Formula	Case	Theory	ΔE_mix vs. isostructural 2D InS and 2D InTe [meV per atom]
ordered InTe0.75S0.25	two-dimensional structure	DFT-PBEsol	7.713
ordered InTe0.25S0.75	two-dimensional structure	DFT-PBE	6.749